Formula	System	Functional	Remark	Dissociation energy at 0 K [eV]
gas-phase dissociation GaMe2(OAc)⁻ (rearranged) → GaMe(OAc)⁻ + CH3	-	ωB97M-V//ωB97X-D3(BJ)	not checked against measurements; the ion is at best metastable	1.62
gas-phase dissociation AlH2(iPr)⁻ → AlH2⁻ + iPr	-	ωB97M-V//ωB97X-D3(BJ)	not checked against measurements	2.17
gas-phase dissociation HfCpH2⁻ → HfCpH⁻ + H	-	ωB97M-V//ωB97X-D3(BJ)	not checked against measurements; a ground state's spin is unsure	3.18
gas-phase fragmentation [Ru(CO)(NH3)]⁺ → [Ru(CO)]⁺ + NH3	-	ωB97M-V//ωB97X-D3(BJ)	not checked against measurements; a ground state's spin is unsure	2.08
gas-phase dissociation InMe2(OMe)⁺ → InMe2 + OCH3⁺ (rearranged)	-	ωB97M-V//ωB97X-D3(BJ)	not checked against measurements	2.29
the gas-phase dissociation MoCp(OMe)2⁺ → MoCp(OMe) + OCH3⁺ (rearranged)	-	ωB97M-V//ωB97X-D3(BJ)	not checked against measurements	4.68
gas-phase dissociation RhCp(CO)(NMe3)⁺ → RhCp(CO)⁺ + NMe3	-	ωB97M-V//ωB97X-D3(BJ)	not checked against measurements	2.15
VF4⁻(g) → VF3⁻(g) + F(g)	-	ωB97M-V//ωB97X-D3(BJ)	not checked against measurements	5.94
the gas-phase dissociation CuCl(OH2)⁺ → CuCl + H2O⁺	-	ωB97M-V//ωB97X-D3(BJ)	not checked against measurements; the double hybrid and the other functionals disagree	4.59
gas-phase dissociation c-C3F6⁺ (rearranged) → C3F5 (SMILES F[C]1C(F)(F)C1(F)F) + F⁺	parent molecule: hexafluorocyclopropane	ωB97M-V//ωB97X-D3(BJ)	not checked against measurements	12.39
the gas-phase dissociation CH2SiH3⁻ → SiH2CH2⁻ + H	parent molecule: silylmethyl radical	ωB97M-V//ωB97X-D3(BJ)	not checked against measurements	3.29
loss of H⁺ from gas-phase CHClBr⁺ leaving neutral CClBr	-	ωB97M-V//ωB97X-D3(BJ)	not checked against measurements	9.01
the gas-phase dissociation Si(NMe2)2(OEt)⁺ → Si(NMe2)2 + OEt⁺ (rearranged)	-	ωB97M-V//ωB97X-D3(BJ)	not checked against measurements	3.90
gas-phase dissociation RuCpCl⁻ → RuCl⁻ + Cp	-	ωB97M-V//ωB97X-D3(BJ)	not checked against measurements; a ground state's spin is unsure	3.86
gas-phase dissociation WO2H(OiPr)⁺ → WO2(OiPr)⁺ + H	-	ωB97M-V//ωB97X-D3(BJ)	not checked against measurements	1.62
gas-phase dissociation Fe(O2CH)2⁻ (rearranged) → Fe(O2CH)⁻ + O2CH	-	ωB97M-V//ωB97X-D3(BJ)	not checked against measurements	5.20
reaction RuCl(CO)4⁺(g) → RuCl(CO)3(g) + CO⁺(g)	-	ωB97M-V//ωB97X-D3(BJ)	not checked against measurements	7.58
RuBr2(CO)2⁻(g) → RuBr(CO)2⁻(g) + Br(g)	-	ωB97M-V//ωB97X-D3(BJ)	not checked against measurements	3.01
SiClBrI2⁻(g) → SiBrI2⁻(g) + Cl(g)	-	ωB97M-V//ωB97X-D3(BJ)	not checked against measurements	2.70
WHF2⁻(g) → WF2⁻(g) + H(g)	-	ωB97M-V//ωB97X-D3(BJ)	not checked against measurements; a ground state's spin is unsure	2.65
the gas-phase dissociation WCl5(SH)⁺ → WCl5⁺ + SH	-	ωB97M-V//ωB97X-D3(BJ)	not checked against measurements	0.82
gas-phase dissociation Sb(OEt)2⁺ → Sb(OEt)⁺ + OEt	-	ωB97M-V//ωB97X-D3(BJ)	not checked against measurements; a structure keeps a stray imaginary mode	3.52
AsH(SiH3)⁻(g) → As(SiH3)⁻(g) + H(g)	-	ωB97M-V//ωB97X-D3(BJ)	not checked against measurements	3.07
gas-phase dissociation CoCl2(SMe2)⁺ → CoCl2⁺ + Me2S	-	ωB97M-V//ωB97X-D3(BJ)	not checked against measurements; a ground state's spin is unsure	2.69
gas-phase dissociation BMe2(iPr)⁺ → BMe2 + iPr⁺	-	ωB97M-V//ωB97X-D3(BJ)	not checked against measurements	2.47
the gas-phase dissociation WF4(NH2)⁻ → WF4⁻ + NH2	-	ωB97M-V//ωB97X-D3(BJ)	not checked against measurements	3.09
the gas-phase dissociation RuCpH(CO)⁻ → RuH(CO)⁻ + Cp	-	ωB97M-V//ωB97X-D3(BJ)	not checked against measurements; a ground state's spin is unsure	4.14
loss of F⁺ from gas-phase SiF3Cl⁺ leaving neutral SiF2Cl	-	ωB97M-V//ωB97X-D3(BJ)	not checked against measurements	11.77
gas-phase bond cleavage in CrOCl2⁻ yielding CrOCl + Cl⁻	-	ωB97M-V//ωB97X-D3(BJ)	not checked against measurements	3.02
HfFCl3⁻(g) → HfFCl2⁻(g) + Cl(g)	-	ωB97M-V//ωB97X-D3(BJ)	not checked against measurements	4.93
the gas-phase dissociation GaFCl2⁻ → GaCl2⁻ + F	-	ωB97M-V//ωB97X-D3(BJ)	not checked against measurements	3.92
the gas-phase dissociation CHClI2⁻ (in loosely held pieces) → CClI2 + H⁻	-	ωB97M-V//ωB97X-D3(BJ)	not checked against measurements	4.65